bixbyite In2O3 (Ia-3), Ge on In's site next to N on O's site, charge +3, spin 1/2, on the In site with 6 O at a mean 2.19 Å, about C1 symmetry, nucleus: In with 5 O at 2.12 to 2.15 Å, 2.88 Å from the atom with the most spin
functional: hybrid DFT (HSE06)
remark: the isotropic part lacks core polarization
indium-115 isotropic HFC constant: -17.9 MHz
¹¹⁵In dipolar hyperfine coupling T (A∥ = A_iso + 2T): 1.27 MHz

ZnGaInO4 (#10), nearest-neighbor Zn_Ga–Zn_Ga pair, Ga and Zn ordered in rows, charge +1, spin 3/2, about Cs symmetry, nucleus: In with 6 O at 2.16 to 2.23 Å, 3.14 Å from the atom with the most spin
functional: PBEsol on HSE06 geometries
remark: a mean over unlike nuclei or directions; the isotropic part lacks core polarization
indium-115 isotropic HFC constant: -20.8 MHz
¹¹⁵In dipolar hyperfine coupling T (A∥ = A_iso + 2T): -0.25 MHz